Computed values

Ga4Se3S in Cm; PET-OMat-S+D3(BJ) (machine-learned potential); energy relative to the composition-weighted average of GaSe and GaS in their P63/mmc forms: 5.485 meV per atom
monoclinic ordered GaSe$_{0.375}$S$_{0.625}$ in Cm; r2SCAN+D3(BJ) (remark: doubtful: it includes the strain energy of another functional's geometry); energy relative to the composition-weighted average of GaSe and GaS in their P63/mmc forms: 6.274 meV per atom